Calculated properties

r²SCAN+rVV10 with HSE06 band edges gives the SiO₂(101) [P4₁2₁2]/tetragonal SrAu₂O₄(110) interface a valence offset (film less substrate) of -1.26 eV and a conduction offset (film less substrate) of 3.16 eV.

r²SCAN+rVV10 with HSE06 band edges gives the monoclinic MgWO₄(010)/rhombohedral BaTiF₆(011̄2) interface, fit 2 a valence offset (film less substrate) of 2.22 eV and a conduction offset (film less substrate) of 0.400 eV.

r²SCAN+rVV10 with HSE06 band edges predicts that P42/mnm GeO2(100) on P4/nmm LaCuOS(001) has a valence offset (film less substrate) of -3.83 eV and a conduction offset (film less substrate) of -2.94 eV.

r²SCAN+rVV10 with HSE06 band edges gives the cubic CsBr(110)/rhombohedral GeTe(112̄0) interface a valence offset (film less substrate) of -2.36 eV and a conduction offset (film less substrate) of 2.50 eV.

r²SCAN+rVV10 with HSE06 band edges predicts that the orthorhombic InGaN₂(010) [wurtzite (10-10)]/tetragonal CaMoO₄(001) interface has a valence offset (film less substrate) of 2.92 eV and a conduction offset (film less substrate) of -0.301 eV.

r²SCAN+rVV10 with HSE06 band edges gives the cubic CuBr(110)/cubic GaAs(110) interface a valence offset (film less substrate) of -0.602 eV and a conduction offset (film less substrate) of 0.279 eV. As measured, the interface of GaAs with CuBr has a valence band offset of 0.85 eV (GaAs's edge is the higher, photoemission) and a conduction band offset of 0.74 eV (CuBr's edge is the higher, photoemission).

r²SCAN+rVV10 with HSE06 band edges gives Pnma PbBr2(100) on Pm-3m BaSnO3(100) a valence offset (film less substrate) of 0.780 eV and a conduction offset (film less substrate) of 1.71 eV.

r²SCAN+rVV10 with HSE06 band edges gives the tetragonal ThOSe(001)/tetragonal BaTiO₃(100) interface a valence offset (film less substrate) of 0.267 eV and a conduction offset (film less substrate) of -1.71 eV.

r²SCAN+rVV10 with HSE06 band edges predicts that the zircon-type ThSiO₄(100)/rhombohedral Sb₂Te₂Se(0001) interface has a valence offset (film less substrate) of -3.39 eV and a conduction offset (film less substrate) of 3.21 eV.

r²SCAN+rVV10 with HSE06 band edges predicts that the rhombohedral NaTmS₂(0001)/orthorhombic MgGeN₂(100) interface (remark: 4f levels left out) has a valence offset (film less substrate) of 1.54 eV and a conduction offset (film less substrate) of 0.537 eV.

r²SCAN+rVV10 with HSE06 band edges predicts that the orthorhombic BiInO₃(100)/trigonal CaMg₂N₂(101̄1) interface has a valence offset (film less substrate) of -1.11 eV and a conduction offset (film less substrate) of -0.581 eV.

r²SCAN+rVV10 with HSE06 band edges gives R-3 CrGeTe3(0001) on R-3m RbHoS2(0001) (remark: 4f levels left out) a valence offset (film less substrate) of -0.192 eV and a conduction offset (film less substrate) of -2.69 eV.